DFT-r2SCAN run on diamond cubic Si, Li_i–Pt_Si center, charge 0, Cs but nearly C3v symmetry, atom: the defect's Li, with 9 Si and 1 Pt as neighbours (remark: the ground state's spin is unsure; may depend on the cell's size and k-points) finished: single-atom spring constant k_max along the stiffest direction with all other atoms clamped = 5.17 eV/Å², self-force constant along the middle principal axis with the rest of the lattice frozen = 4.27 eV/Å², self-force constant along the softest principal axis with the rest of the lattice frozen = 4.09 eV/Å²
LDA on r²SCAN+rVV10 geometries run on freestanding (101)-oriented tetragonal Hf0.5Zr0.5O2 (P42/nmc) thin film with a thickness of 5 cation layers, indexed on a 3.6 × 3.6 × 5.2 Å cell, Hf and Zr in alternate planes, with 2 H2O taken up on each face per 45 Å² cell (remark: the same calculation in r2SCAN+rVV10 missed its lab check; it may have no barrier to the lower form; only metastable) finished: surface energy γ (mean of both faces, relative to the crystal and free H2O at 0 K) = 0.30 J/m^2
ωB97M-V/C-PCM//B3LYP-D4 run on the aqueous oxidation of the Cd-Se bond of Cd(OH)(H2O)2-SeH (a cluster model of CdSe) by Br2, 3 further explicit waters, etchant at 1 mol/L, multistep oxidation (remark: this method missed its lab check; a structure keeps a stray imaginary mode; includes the metal's uptake of water; the metal may hold too few waters) finished: Gibbs energy of the first intermediate relative to the separated reactants, with the bond whole and no new group other than water on the metal, 25 °C = -63.3 kJ mol⁻¹
r²SCAN+rVV10//rev-vdW-DF2 run on Ru(tmm) adsorbed on Al/Ru-terminated RuAl(110), tmm: trimethylenemethane (remark: the same calculation in rev-vdW-DF2 missed its lab check; the slab's lower magnetic state isn't used) finished: formation energy w.r.t. Ru(s) + CH4(g) + H2(g) = 4.13 eV
r²SCAN+rVV10 run on polar orthorhombic (Pca21) HfO2 with N on 3.12% of the anion sites and compensating vacancies on 1.56% of the O sites, clamped to the polar phase's (111) plane at +2% biaxial strain, in its own lowest orientation, Hf32O61N2 cell (remark: not checked against measurements) finished: min(a_pc, b_pc, c_pc) = 5.063 Å, intermediate pseudo-cubic cell parameter = 5.090 Å, longest edge of the pseudocubic cell = 5.285 Å
DFT-r2SCAN run on monoclinic HfO2 in P21/c, vacancy of Hf next to interstitial H, net spin 1 μB at charge 0 and 0 μB at charge -1 (remark: such barriers missed their lab check, and real ones can be far lower) finished: classical barrier to electron trapping by the defect in charge state 0, from configuration-coordinate curves = 1.37 eV
DFT-r2SCAN run on Si0.5Ge0.5 (100) (2×1) dimer-reconstructed surface, one H per dimer atom, with 13.1 extra O/nm², recoil ejection of Si(OH)2 from the surface, kick along the outward normal to the group Si(OH)2 as a whole, which has 2 Si-O bonds to the surface and whose Si lies 1.80 Å below the highest atom, 1.22 nm² cell at 0 K (remark: not checked against measurements) finished: unrelaxed removal energy of neutral Si(OH)2 (all atoms fixed) = 9.76 eV
LAK on r²SCAN geometries run on amorphous indium gallium zinc oxide with an atomic ratio of In:Ga:Zn = 3:1:1, In atom (neighbours O at 2.09, 2.12, 2.14 and 2.21 Å; H at 1.75 Å; nearest metal Ga at 3.11 Å; 1.75 Å from the defect) at an O vacancy with one H 2.2 Å away (charge -1; as H on metal; the missing O was bonded to 4 In; the metals nearest to the vacant site are In at 1.8 Å, In at 2.0 Å, In at 2.4 Å, In at 2.6 Å and In at 3.7 Å) (remark: such values missed their lab check, which had only other elements; a learned potential made the glass; it may ionize in a larger cell; metals trap two of the electrons, and in HSE06 such forms are almost never as stable as charge +1) finished: ¹¹⁵In quadrupolar coupling constant C_Q = 279 MHz, η (EFG) = 0.82
r²SCAN on r²SCAN+rVV10 geometries run on amorphous La2Si2O7, one H2O molecule, at one cell's bottleneck, in a ring of 3 La, 1 Si and 4 O atoms, centred 1.66 Å from the nearest atom of the undisturbed glass, closest contact H to O 1.40 Å (remark: not checked against measurements; a learned potential made the glass; bonds of the glass change; for the intact gas, which may also react with the glass; a lower site may be missing) finished: activation energy for diffusion, from the most stable site to the top of the easiest path through the glass = 1.70 eV
DFT-r2SCAN run on IrSi in Pnma, Sn interstitial migration, axes b < a < c finished: Bader atomic charge of tin in the transition-state configuration = 0.88 e, Sn magnetic moment at the saddle point = 0 μ_B, defect relaxation volume in the saddle-point configuration = 24.9 Å^3, minimum Sn-Ir distance at the transition state = 2.49 Å, minimum Sn-Si distance at the transition state = 2.61 Å
PBEsol on r²SCAN geometries run on Al2Au in Fm-3m, vacancy-mediated Ga diffusion, on Al's site, paired with a vacancy of Al (remark: not checked against measurements) finished: E_b(solute–vacancy), with E_b > 0 for attraction = 0.08 eV
harmonic transition-state theory on rev-vdW-DF2 run on RhCl(PF3)2* dissociation into RhCl(PF3)* and PF3* on O-precovered Rh(211) (7.9 O/nm²), 1.78 nm² cell (remark: this method missed its lab check on clean surfaces' barriers; the barrier may be far too high, as the path may not begin at the reactant's lowest pose; the layer rearranges into a higher form than its reference, and a lower one may exist; may be too fast, as any rise to the separated fragments isn't counted) finished: common logarithm of the reaction probability per surface collision from the gas phase at 300 °C, layer blocking not included = 0.0